Calculated properties

At the transition-state theory on RPBE//r2SCAN+rVV10 level, the reaction Cl* + H* → HCl(g) (recombinative desorption) at two neighbouring atoms of a step's edge (Ge-Cl and Ge-H) on otherwise H-saturated Si(001)(2×1) containing SB steps without rebonding (periodic surface cell, 4.73 nm²) (remark: r2SCAN+rVV10 missed its lab check on barriers; a spin crossing wasn't calculated; a state with two lone dangling bonds may have a lower, spin-polarized form; the products lie above the transition state; the saddle may be that of another motion) shows a decadic logarithm of the kinetic constant for passing over the barrier, k in s⁻¹, at 400 °C of -0.5, a decadic logarithm of the kinetic constant for passing over the barrier, k in s⁻¹, at 600 °C of 2.9, a decadic logarithm of the kinetic constant for passing over the barrier, k in s⁻¹, at 800 °C of 5.0 and a decadic logarithm of the kinetic constant for passing over the barrier, k in s⁻¹, at 1000 °C of 6.4.